Y–O glass (40 at.% Y and 60 at.% O), N interstitial, mean value for the sites sampled | HSE06 (remark: this method missed its lab check; a learned potential made the glass) | vertical (Franck–Condon) -3 → -2 transition level above the VBM: 1.36 eV | vertical trap depth below the conduction band edge for q = -3 → -2: 3.79 eV
Ge0.41As0.21Se0.38 glass | r2SCAN+rVV10 (remark: a learned potential made the glass) | mass density ρ_m: 4.746 g/cm^3 | Young's modulus: 32.269 GPa | mean coordination number ⟨r⟩: 3.030 | mean nearest-neighbour bond distance: 2.454 angstrom | E_form: -0.062 eV/atom